DFT results

amorphous indium gallium zinc oxide with an atomic ratio of In:Ga:Zn = 3:1:1, O atom (bonded to 1 In, 2 Ga and 1 Zn at 1.90 to 2.31 Å), non-defective cell, melt-quench realization 6 | HSE06 on r2SCAN geometries (remark: such values missed their lab check; a learned potential made the glass) | ¹⁷O quadrupole coupling constant (C_Q): 3.54 MHz
amorphous Ga2O3, O atom (bonded to 3 Ga; 3.44 Å from the defect) at an O vacancy (charge 0; the missing O was bonded to 3 Ga; nearest metals Ga at 1.6 Å, Ga at 1.7 Å, Ga at 1.8 Å, Ga at 3.2 Å and Ga at 3.4 Å) | HSE06 on r2SCAN geometries (remark: such values missed their lab check; a learned potential made the glass) | ¹⁷O quadrupole coupling constant (C_Q): 4.94 MHz
amorphous indium zinc oxide with an atomic In:Zn ratio of 5:1, O atom (bonded to 4 In at 2.12 to 2.30 Å), non-defective cell, melt-quench realization 7 | HSE06 on r2SCAN geometries (remark: such values missed their lab check; a learned potential made the glass) | ¹⁷O quadrupole coupling constant (C_Q): -2.41 MHz
amorphous indium gallium zinc oxide with an atomic ratio of In:Ga:Zn = 1:2:1, O atom (bonded to 2 Ga and 1 Zn at 1.84 to 1.97 Å), non-defective cell, melt-quench realization 6 | HSE06 on r2SCAN geometries (remark: such values missed their lab check; a learned potential made the glass) | ¹⁷O quadrupole coupling constant (C_Q): 5.23 MHz
amorphous In-Ga oxide (In:Ga = 2:1), O atom (bonded to 3 In and 1 Ga; 3.99 Å from the defect) at interstitial H (charge +1; as a hydroxyl; nearest metals In at 2.3 Å, In at 2.5 Å, In at 2.8 Å, In at 2.8 Å and In at 2.8 Å) | HSE06 on r2SCAN geometries (remark: such values missed their lab check; a learned potential made the glass) | ¹⁷O quadrupole coupling constant (C_Q): -1.99 MHz
amorphous In-Zn oxide (In:Zn = 2:1), O atom (bonded to 3 In and 1 Zn at 2.07 to 2.32 Å), defect-free, quenched sample 7 | r²SCAN (remark: such values missed their lab check; a learned potential made the glass) | ¹⁷O quadrupole coupling constant (C_Q): -3.85 MHz | asymmetry parameter of the nuclear quadrupole interaction: 0.59
amorphous In-Ga-Zn oxide (In:Ga:Zn = 1:3:6), O atom (bonded to 1 Ga and 3 Zn; 2.80 Å from the defect) at an O vacancy holding one H (charge +1; as H on metal; the missing O was bonded to 1 Ga and 3 Zn; nearest metals Zn at 1.6 Å, Ga at 2.3 Å, Zn at 2.5 Å, Ga at 3.0 Å and Zn at 3.2 Å) | r²SCAN (remark: such values missed their lab check; a learned potential made the glass) | ¹⁷O quadrupole coupling constant (C_Q): 1.83 MHz | asymmetry parameter of the nuclear quadrupole interaction: 0.56
amorphous gallium zinc oxide with an atomic Ga:Zn ratio of 5:1, O atom (bonded to 3 Ga; to 2 Ga without the defect; 3.46 Å from the defect) at an O vacancy holding two H (charge 0; as two H on metals; the missing O was bonded to 3 Ga; nearest metals Ga at 1.9 Å, Ga at 2.1 Å, Ga at 2.6 Å, Ga at 3.0 Å and Ga at 3.4 Å) | HSE06 on r2SCAN geometries (remark: such values missed their lab check; a learned potential made the glass) | ¹⁷O quadrupole coupling constant (C_Q): 5.25 MHz
amorphous gallium zinc oxide with an atomic Ga:Zn ratio of 1:1, O atom (bonded to 1 Ga and 2 Zn; 2.56 Å from the defect) at an O vacancy (charge +2; the missing O was bonded to 2 Ga and 1 Zn; nearest metals Zn at 1.5 Å, Ga at 2.1 Å, Ga at 2.9 Å, Zn at 3.1 Å and Ga at 3.3 Å) | LAK on r2SCAN geometries (remark: such values missed their lab check; a learned potential made the glass; includes a lasting rearrangement of the glass) | ¹⁷O quadrupole coupling constant (C_Q): 3.42 MHz
amorphous indium gallium oxide with an atomic In:Ga ratio of 3:1, O atom (bonded to 4 In; 2.40 Å from the defect) at an O vacancy holding two H (charge 0; as two H on metals; the missing O was bonded to 3 In and 1 Ga; nearest metals In at 2.1 Å, Ga at 2.2 Å, In at 2.3 Å, In at 2.4 Å and In at 3.3 Å) | LAK on r2SCAN geometries (remark: such values missed their lab check; a learned potential made the glass) | ¹⁷O quadrupole coupling constant (C_Q): 3.52 MHz
amorphous InGaZnO4, O atom (bonded to 2 In and 2 Zn; 3.68 Å from the defect) at an O vacancy with one H 3.5 Å away (charge -1; as H on metal; the missing O was bonded to 3 In and 1 Zn; the metals nearest to the vacant site are Zn at 1.5 Å, Zn at 1.7 Å, Zn at 1.8 Å, Zn at 2.4 Å and Zn at 3.2 Å) | HSE06 on r2SCAN geometries (remark: such values missed their lab check; a learned potential made the glass; metals trap two of the electrons, and in HSE06 such forms are almost never as stable as charge +1; includes a lasting rearrangement of the glass) | ¹⁷O quadrupole coupling constant (C_Q): 2.93 MHz
amorphous In-Ga-Zn oxide (In:Ga:Zn = 3:2:1), O atom (bonded to 2 Ga and 1 Zn; 2.99 Å from the defect) at interstitial H (charge -1; as H on metal; nearest metals Zn at 1.7 Å, Zn at 1.8 Å, Ga at 3.1 Å, Zn at 3.1 Å and Ga at 3.2 Å) | r²SCAN (remark: such values missed their lab check; a learned potential made the glass; usually not the lowest form at this charge) | ¹⁷O quadrupole coupling constant (C_Q): 6.07 MHz | asymmetry parameter of the nuclear quadrupole interaction: 0.52
amorphous indium gallium zinc oxide with an atomic ratio of In:Ga:Zn = 1:1:4, O atom (of a hydroxyl; neighbours Zn at 2.01 Å (which has 4 O), Zn at 2.06 Å (3 O), Zn at 2.08 Å (5 O); H at 1.025 Å; 1.03 Å from the defect) at interstitial H (charge -1; as a hydroxyl; nearest metals Zn at 2.3 Å, Zn at 2.5 Å, Zn at 2.5 Å, Zn at 2.6 Å and Zn at 2.9 Å) | LAK on r2SCAN geometries (remark: such values missed their lab check; a learned potential made the glass; metals trap two of the electrons, and in HSE06 such forms are almost never as stable as charge +1; includes a lasting rearrangement of the glass) | ¹⁷O quadrupole coupling constant (C_Q): -2.90 MHz | asymmetry parameter of the nuclear quadrupole interaction: 0.39
amorphous indium zinc oxide with an atomic In:Zn ratio of 1:3, O atom (bonded to 2 In and 2 Zn; to 1 In and 3 Zn without the defect; 2.99 Å from the defect) at interstitial H (charge +1; as a hydroxyl; nearest metals Zn at 2.3 Å, Zn at 2.5 Å, In at 2.6 Å, In at 2.9 Å and Zn at 2.9 Å) | r²SCAN (remark: such values missed their lab check; a learned potential made the glass; includes a lasting rearrangement of the glass) | ¹⁷O quadrupole coupling constant (C_Q): -1.65 MHz | asymmetry parameter of the nuclear quadrupole interaction: 0.04
amorphous indium gallium zinc oxide with an atomic ratio of In:Ga:Zn = 2:1:2, O atom (bonded to 4 In at 2.16 to 2.26 Å), non-defective cell, melt-quench realization 5 | HSE06 on r2SCAN geometries (remark: such values missed their lab check; a learned potential made the glass; the sign means little, as η is near 1) | ¹⁷O quadrupole coupling constant (C_Q): -2.91 MHz
amorphous form of In2O3, O atom (bonded to 3 In; 3.31 Å from the defect) (the lower in coupling of 2 such) at interstitial H (charge +1; as a hydroxyl; nearest metals In at 2.7 Å, In at 2.7 Å, In at 2.7 Å, In at 3.2 Å and In at 3.8 Å) | HSE06 on r2SCAN geometries (remark: such values missed their lab check; a learned potential made the glass; the structure isn't a minimum in HSE06; the sign means little, as η is near 1) | ¹⁷O quadrupole coupling constant (C_Q): 4.06 MHz
amorphous indium gallium zinc oxide with an atomic ratio of In:Ga:Zn = 5:1:6, O atom (bonded to 1 In, 1 Ga and 1 Zn; 2.70 Å from the defect) at an O vacancy holding one H (charge +1; as H on metal; the missing O was bonded to 4 Zn; nearest metals Zn at 1.9 Å, Zn at 1.9 Å, Zn at 1.9 Å, Zn at 2.2 Å and Ga at 3.4 Å) | r²SCAN (remark: such values missed their lab check; a learned potential made the glass) | ¹⁷O quadrupole coupling constant (C_Q): 4.00 MHz | asymmetry parameter of the nuclear quadrupole interaction: 0.37
amorphous gallium zinc oxide with an atomic Ga:Zn ratio of 1:2, O atom (bonded to 1 Ga and 3 Zn; 3.41 Å from the defect) at interstitial H (charge +1; as a hydroxyl; nearest metals Zn at 2.3 Å, Zn at 2.4 Å, Ga at 2.5 Å, Zn at 2.8 Å and Zn at 3.0 Å) | r²SCAN (remark: such values missed their lab check; a learned potential made the glass) | ¹⁷O quadrupole coupling constant (C_Q): -3.69 MHz | asymmetry parameter of the nuclear quadrupole interaction: 0.36
amorphous indium gallium zinc oxide with an atomic ratio of In:Ga:Zn = 2:3:1, O atom (bonded to 2 In and 2 Ga at 1.92 to 2.26 Å), non-defective cell, melt-quench realization 7 | HSE06 on r2SCAN geometries (remark: such values missed their lab check; a learned potential made the glass) | ¹⁷O quadrupole coupling constant (C_Q): -1.11 MHz
amorphous indium gallium oxide with an atomic In:Ga ratio of 1:5, O atom (bonded to 2 In and 2 Ga at 1.89 to 2.29 Å), non-defective cell, melt-quench realization 6 | HSE06 on r2SCAN geometries (remark: such values missed their lab check; a learned potential made the glass) | ¹⁷O quadrupole coupling constant (C_Q): -2.14 MHz
amorphous gallium zinc oxide with an atomic Ga:Zn ratio of 1:5, O atom (bonded to 4 Zn at 1.94 to 1.99 Å), non-defective cell, melt-quench realization 7 | r²SCAN (remark: such values missed their lab check; a learned potential made the glass) | ¹⁷O quadrupole coupling constant (C_Q): 2.11 MHz | asymmetry parameter of the nuclear quadrupole interaction: 0.65
amorphous indium gallium zinc oxide with an atomic ratio of In:Ga:Zn = 10:1:1, O atom (neighbours Ga at 1.85 Å (which has 4 O), Zn at 2.07 Å (5 O), In at 2.12 Å (4 O); 3.01 Å from the defect) at an O vacancy (charge 0; the missing O was bonded to 3 In and 1 Ga; nearest metals Ga at 1.7 Å, In at 1.9 Å, In at 2.4 Å, In at 2.9 Å and In at 3.5 Å) | HSE06 on r2SCAN geometries (remark: such values missed their lab check; a learned potential made the glass) | ¹⁷O quadrupole coupling constant (C_Q): -4.16 MHz | asymmetry parameter of the nuclear quadrupole interaction: 0.85
amorphous indium gallium zinc oxide with an atomic ratio of In:Ga:Zn = 4:1:1, O atom (bonded to 2 In and 1 Ga at 1.82 to 2.17 Å), non-defective cell, melt-quench realization 5 | r²SCAN (remark: such values missed their lab check; a learned potential made the glass) | ¹⁷O quadrupole coupling constant (C_Q): 3.71 MHz | asymmetry parameter of the nuclear quadrupole interaction: 0.31
amorphous indium gallium zinc oxide with an atomic ratio of In:Ga:Zn = 2:1:3, O atom (bonded to 2 In and 2 Zn; 3.93 Å from the defect) at an O vacancy (charge +2; the missing O was bonded to 2 In and 1 Zn; nearest metals Zn at 2.3 Å, In at 2.3 Å, In at 2.8 Å, In at 3.1 Å and In at 3.2 Å) | r²SCAN (remark: such values missed their lab check; a learned potential made the glass) | ¹⁷O quadrupole coupling constant (C_Q): 3.26 MHz | asymmetry parameter of the nuclear quadrupole interaction: 0.15
amorphous indium zinc oxide with an atomic In:Zn ratio of 1:5, O atom (bonded to 4 Zn; 3.86 Å from the defect) at an O vacancy (charge +2; the missing O was bonded to 4 Zn; nearest metals Zn at 1.9 Å, Zn at 2.2 Å, Zn at 2.5 Å, Zn at 2.5 Å and Zn at 3.3 Å) | LAK on r2SCAN geometries (remark: such values missed their lab check; a learned potential made the glass) | ¹⁷O quadrupole coupling constant (C_Q): 3.83 MHz
amorphous gallium zinc oxide with an atomic Ga:Zn ratio of 2:1, O atom (bonded to 2 Ga and 1 Zn; 3.57 Å from the defect) at an O vacancy holding one H (charge -1; as H on metal; the missing O was bonded to 2 Ga and 1 Zn; nearest metals Ga at 1.4 Å, Zn at 1.8 Å, Ga at 2.2 Å, Ga at 3.1 Å and Ga at 3.2 Å) | r²SCAN (remark: such values missed their lab check; a learned potential made the glass; metals trap two of the electrons; the sign means little, as η is near 1) | ¹⁷O quadrupole coupling constant (C_Q): -4.19 MHz | asymmetry parameter of the nuclear quadrupole interaction: 0.95
amorphous indium gallium zinc oxide with an atomic ratio of In:Ga:Zn = 5:1:3, O atom (bonded to 2 In, 1 Ga and 1 Zn; to 2 In and 2 Zn without the defect; 2.61 Å from the defect) at an O vacancy holding one H (charge -1; as H on metal; the missing O was bonded to 2 In and 2 Zn; nearest metals In at 1.6 Å, In at 2.0 Å, Zn at 2.1 Å, Zn at 3.2 Å and Zn at 3.5 Å) | LAK on r2SCAN geometries (remark: such values missed their lab check; a learned potential made the glass; metals trap two of the electrons, and in HSE06 such forms are almost never as stable as charge +1) | ¹⁷O quadrupole coupling constant (C_Q): -1.46 MHz
amorphous indium zinc oxide with an atomic In:Zn ratio of 1:1, O atom (neighbours Zn at 1.96 Å (which has 3 O), Zn at 1.98 Å (4 O), Zn at 2.17 Å (4 O), In at 2.18 Å (6 O); 2.78 Å from the defect) at interstitial H (charge -1; as H on metal; nearest metals Zn at 1.7 Å, In at 1.9 Å, Zn at 2.9 Å, Zn at 3.3 Å and Zn at 3.4 Å) | HSE06 on r2SCAN geometries (remark: such values missed their lab check; a learned potential made the glass; usually not the lowest form at this charge; includes a lasting rearrangement of the glass) | ¹⁷O quadrupole coupling constant (C_Q): -2.58 MHz | asymmetry parameter of the nuclear quadrupole interaction: 0.25
amorphous indium gallium zinc oxide with an atomic ratio of In:Ga:Zn = 1:4:1, O atom (bonded to 3 Ga and 1 Zn; 3.04 Å from the defect) at an O vacancy (charge 0; the missing O was bonded to 2 Ga and 1 Zn; nearest metals Ga at 1.5 Å, Ga at 1.6 Å, Zn at 2.2 Å, Zn at 3.6 Å and Zn at 3.6 Å) | r²SCAN (remark: such values missed their lab check; a learned potential made the glass) | ¹⁷O quadrupole coupling constant (C_Q): -2.13 MHz | asymmetry parameter of the nuclear quadrupole interaction: 0.85
amorphous indium gallium zinc oxide with an atomic ratio of In:Ga:Zn = 2:1:1, O atom (bonded to 3 In and 1 Zn at 1.95 to 2.22 Å), non-defective cell, melt-quench realization 8 | r²SCAN (remark: such values missed their lab check; a learned potential made the glass) | ¹⁷O quadrupole coupling constant (C_Q): -3.02 MHz | asymmetry parameter of the nuclear quadrupole interaction: 0.71
amorphous indium gallium oxide with an atomic In:Ga ratio of 1:2, O atom (bonded to 1 In and 2 Ga; 2.79 Å from the defect) at an O vacancy (charge 0; the missing O was bonded to 3 Ga; nearest metals Ga at 1.6 Å, Ga at 2.0 Å, Ga at 2.1 Å, In at 3.3 Å and Ga at 3.4 Å) | HSE06 on r2SCAN geometries (remark: such values missed their lab check; a learned potential made the glass; includes a lasting rearrangement of the glass) | ¹⁷O quadrupole coupling constant (C_Q): -2.46 MHz
amorphous indium zinc oxide with an atomic In:Zn ratio of 1:2, O atom (bonded to 1 In and 3 Zn at 1.99 to 2.23 Å), non-defective cell, melt-quench realization 6 | HSE06 on r2SCAN geometries (remark: such values missed their lab check; a learned potential made the glass) | ¹⁷O quadrupole coupling constant (C_Q): 4.48 MHz